- a shorted capacitor of tetragonal (P4mm) BaTiO3 (001) between Au(001) electrodes, 17 cation planes thick, ending in BaO, fcc Au strained to fit the film, abrupt single-domain model, at the interface that the polarization points toward: r²SCAN+rVV10 (remark: not checked against measurements) areal density of contacts from the film's Ba to the electrode's Au 31.8 per nm², shortest length of contacts from the film's Ba to the electrode's Au 3.29 Å, mean length of contacts from the film's Ba to the electrode's Au 4.03 Å
- amorphous TiO2 with 4.1 OH per nm², butylphosphonic acid adsorbed, 1.46 nm² cell, gas at 10 Pa: transition-state theory on ωB97M-V//r²SCAN+rVV10 (remark: not checked against measurements; one patch of a glass that a learned potential made) log10 of the equilibrium fractional coverage by the intact molecule, ignoring reactions (250 °C) 0.0
- gaseous borazine: CCSD(T)//ωB97X-D3(BJ) vertical ionization energy 10.38 eV, adiabatic ionization energy 9.98 eV
- reaction tmm* + O* → CH2C(CH)CH2* + OH* on Ru(10-11), tmm: trimethylenemethane: rev-vdW-DF2 C-H distance in the transition state (breaking bond) 1.49 Å, H-O distance in the transition state (forming bond) 1.28 Å, magnitude of the transition state's imaginary frequency (rigid slab) 1631 cm-1, net Bader charge on the adsorbate in the transition state -1.21 e, zero-point correction to the forward barrier -0.14 eV
- trisilylamine adsorbed on bare amorphous InGaZnO4, coverage 0.86 per nm², intact: RPBE-D3//r²SCAN+rVV10 (remark: not checked against measurements; one small patch, and a learned potential made the glass; at best metastable, as a reacted form is lower in r2SCAN+rVV10) adsorption energy (negative if bound) -1.47 eV
- amorphous SiO2 with 4.1 OH per nm², reaction O-H* + HfCl4 → O-HfCl3* + HCl at a full inhibitor layer of 2,2,6,6-tetramethyl-3,5-heptanedione (enol) (bound by Hthd + OH* → C11H19O2* + H2O; 1.4 per nm²), 1.45 nm² cell: r²SCAN+rVV10 (remark: an unconfirmed saddle; one patch of a glass that a learned potential made; the reference layer relaxed to a lower form; the slab has a lower form) Bader charge of the reacting Hf atom at the transition state 2.60 e, Bader charge of the reacting Cl atom at the transition state -0.72 e
- α-GeSe [Pnma], C on Se's site, with the pure elements as reservoirs: r²SCAN+rVV10 with HSE06 band edges (remark: not checked against measurements) formation energy with Fermi level in mid gap 3.19 eV, most stable charge with Fermi level in mid gap -2 e
- charge-compensated La-doped tetragonal Hf0.5Zr0.5O2 (P42/nmc) with La on 6.25% of cation sites and vacancies on 1.56% of O sites, clamped to the polar phase's (001) plane at -1% biaxial strain, in its own lowest orientation, one quasi-random Hf15Zr15La2O63 cell: HSE06 on r²SCAN+rVV10 geometries (remark: not checked against measurements; the tetragonal cell is distorted, and is tetragonal only on average) theoretical band gap (counting any defect levels) 5.58 eV
- HNMe2 adsorbed on bare RuAl(110), coverage 1.00 per nm², intact: r²SCAN+rVV10 net Bader charge on the adsorbate 0.08 e, work function change on adsorption -0.98 eV
- amorphous In-Ga-Zn oxide (In:Ga:Zn = 5:1:6), O atom (of a hydroxyl; neighbours Zn at 2.06 Å (which has 4 O), Zn at 2.11 Å (4 O), In at 2.25 Å (6 O); H at 1.001 Å; 1.0 Å from the defect) at interstitial H (charge +1; as a hydroxyl; nearest metals Zn at 2.4 Å, Zn at 2.5 Å, In at 2.5 Å, Zn at 2.5 Å and Ga at 2.6 Å): LAK on r²SCAN geometries (remark: such values missed their lab check; a learned potential made the glass) quadrupole coupling C_Q of ¹⁷O 4.56 MHz, field-gradient asymmetry η 0.80
- purple gold (Al2Au), r2SCAN structure: r²SCAN + SOC + Boltzmann transport with a constant mean free path (remark: the same calculation in r2SCAN missed its lab check) ordinary weak-field Hall coefficient at 295 K (negative if electron-like) 2.32 ×10⁻¹⁰ m³/C
- gas-phase reaction AlH(CH3)2 → AlH(CH3) + CH3: a collision-limit estimate on CCSD(T)//PBE0-D3(BJ) with Lindemann falloff (remark: not checked against measurements) log10 of an upper bound on the rate constant in s⁻¹ (300 °C, in 100 Pa of N2) -13.4
- F at the Σ5 (310)[001] symmetric tilt grain boundary in bcc W, substituting for W 1.2 Å from the boundary plane, one solute atom per 0.79 nm²: r²SCAN (remark: this method missed its lab check) segregation energy from a substitutional site in bulk W (negative if bound) -2.05 eV
- H-covered GaN(0001)-2×2 with N adatoms, reaction CH3(g) + H* → CH4(g) (abstraction by a radical) at a surface N adatom, 1.05 nm² cell: transition-state theory on r²SCAN+rVV10 (remark: this method missed its lab check on barriers; a higher saddle may lie on the way; the barrier may be largely the molecule's release from another site) log10 of the rate of crossing the barrier in s⁻¹ (from the gas at 1 Torr, per free site, 700 °C) 2.1, log10 of the rate of crossing the barrier in s⁻¹ (from the gas at 1 Torr, per free site, 900 °C) 2.5, log10 of the rate of crossing the barrier in s⁻¹ (from the gas at 1 Torr, per free site, 1100 °C) 2.8
- a-In–Ga–Zn–O with cation ratio In:Ga:Zn = 1:3:2, O atom (of a hydroxyl; neighbours Zn at 2.00 Å (which has 4 O), Zn at 2.06 Å (4 O), In at 2.26 Å (5 O); H at 1.000 Å; 1.0 Å from the defect) at interstitial H (charge +1; as a hydroxyl; nearest metals Zn at 2.5 Å, In at 2.5 Å, Ga at 2.5 Å, Zn at 2.6 Å and In at 2.7 Å): LAK ΔSCF on r²SCAN geometries (remark: a learned potential made the glass; without the cell's charged background, about 0.2 eV higher per unit of positive charge) core-level O 1s binding-energy shift (relative to its element's mean in the defect-free film) 1.25 eV
- Mo(100) surface carrying 20.2 adsorbed fluorine atoms per nm², with no termination before adsorption, reaction F(g) → F(surface), 0.79 nm² cell: r²SCAN+rVV10 (remark: this method missed its lab check; a rebuilt layer, which a real surface needn't reach; r2SCAN+rVV10's magnetism here may be an artefact) mean reaction energy (from zero up to this coverage) -4.82 eV
- gas-phase ion-pair formation e⁻ + GaH(OiPr) → GaH⁻ + OiPr⁺ (rearranged) + e⁻: PBE0-D3(BJ)//ωB97X-D3(BJ) (remark: not checked against measurements) thermochemical threshold energy at 0 K 7.79 eV
- clean wurtzite ZnO(10-10), surface O atom (bonded to 2 Zn, and to Hf of the adsorbate; 0.2 Å below the adsorbate-free surface's top heavy atom) beside the adsorbed product of the step Hf(NMe2)3* → Hf(NMe2)2* + NMe2* (earlier: Hf(NMe2)4 dissociates at its bond to NMe2), coverage 0.75 per nm²: r²SCAN+rVV10 (remark: the product may have lower forms) shortest bond length O-Zn 2.00 Å, longest bond length O-Zn 2.02 Å, bond length O-Hf (to the adsorbate) 1.92 Å
- Nb, Pt(Nb)-V(Nb) associate, in the lowest form on its migration path: r²SCAN (remark: the same calculation in PBEsol missed its lab check) lowest principal value of the elastic dipole (positive if it expands the crystal) -13.6 eV, middle principal value of the elastic dipole (positive if it expands the crystal) -13.6 eV, highest principal value of the elastic dipole (positive if it expands the crystal) -11.7 eV
- alpha-Al2O3 [R-3c], Mg on Al's site, charge +1, spin 1, about C1 symmetry, nucleus: Al with 6 O at 1.82 to 1.98 Å, 1.87 Å from the atom with the most spin: HSE06 (remark: the isotropic part lacks core polarization) principal ²⁷Al hyperfine value (smallest in size) -10.6 MHz, principal ²⁷Al hyperfine value (middle in size) -12.0 MHz, principal ²⁷Al hyperfine value (largest in size) -12.2 MHz
- clean TiN (100) facet, reaction [C5H4N]* + Ru(dmbd)(CO)3 → [C5H4N]Ru(dmbd)(CO)2* + CO (Ru(dmbd)(CO)3 = tricarbonyl(2,3-dimethylbutadiene)ruthenium) at a full inhibitor layer of pyridine (bound by pyridine → C5H4N* + ½ H2; 4.5 per nm²), 1.78 nm² cell, gas at 10 Pa: transition-state theory on r²SCAN+rVV10 (remark: not checked against measurements; a structure isn't fully relaxed; from a constrained structure, not a true saddle; its electronic state is in doubt; the final products' energy is unknown; with estimated vibrations) log10 of the net rate per site in s⁻¹, ignoring competing reactions (150 °C) -70.4, log10 of the net rate per site in s⁻¹, ignoring competing reactions (250 °C) -57.6, log10 of the net rate per site in s⁻¹, ignoring competing reactions (350 °C) -48.9
- surface reaction AlH(CH3)2F_ads → AlH(CH3)2_ads + F_ads on IrAl(110), Al/Ir termination: rev-vdW-DF2 (remark: this method missed its lab check; a bond is so stretched that an adsorbate may be little more than its pieces) activation barrier from the adsorbed reactant 1.15 eV
- AlMe2Cl adsorbed on AlN(0001), with three F for every four top Al atoms, coverage 1.00 per nm², intact: r²SCAN+rVV10 (remark: the slab has an unscreened polarization field; at best metastable, as a reacted form is lower in r2SCAN+rVV10; a bond of the surface opens) deformation energy of the surface 1.67 eV, deformation energy of the adsorbate 1.90 eV, interaction energy of the deformed adsorbate and surface -6.95 eV, nonlocal dispersion term of the adsorption energy -0.41 eV
- Al(110) surface carrying 8.9 adsorbed bromine atoms per nm², with no termination before adsorption, removal of one surface atom as AlBr3(g), 0.90 nm² cell: rev-vdW-DF2//r²SCAN+rVV10 (remark: not checked against measurements; a rebuilt layer, which a real surface needn't reach; an upper bound) removal energy (at the easiest site found, with any ligands taken from the surface) 1.19 eV